Calculated properties

Within DFT (LDA), tetragonal MnCdTe$_2$ (space group I-42d, tetragonal) (remark: not the ground state) is found to have a maximum local spin moment of 4.663 Bohr magnetons and an energy relative to the Pmn21 phase of -10.67 meV per atom. Within DFT-PBE, monoclinic Fe$_2$BiSbO$_6$ (space group Cm, monoclinic) is found to have a maximum local spin moment of 3.924 Bohr magnetons.